low-cristobalite SiO2(101) (single-silanol coverage: 4.9 nm⁻²), band of the Si-O stretch of O bonded to Hf and Si (mixed with the Hf-O stretch of O bonded to Hf and Si; motion of the slab's own bonds; one mode per cell) at the reacting site after the step O-Hf(C5H5)(NMe2)2* → O-HfH(C5H5)(NMe2)* + MeN=CH2 (earlier: HfCp(NMe2)3 binds at O-H and loses NMe2 as HNMe2), cell area 1.6 nm²
functional: r2SCAN+rVV10
remark: the product may have lower forms
mean length of the stretching bonds: 1.606 Å
Cartesian force constant between the bond's two atoms (along the bond): 26.3 eV/Å²
share of the named motion in the band: 57 %

pristine Si(001)(2×1), band of the Si-H stretch of SiH bonded to two Cl and Ge (one mode per cell) at the reacting site after the step SiH2Cl2(g) → SiHCl2* + H* (at the two atoms of one dimer (bare Si and bare Ge)), cell area 2.4 nm²
functional: r2SCAN+rVV10
remark: the product may have lower forms
mean length of the stretching bonds: 1.480 Å
Cartesian force constant between the bond's two atoms (along the bond): 17.1 eV/Å²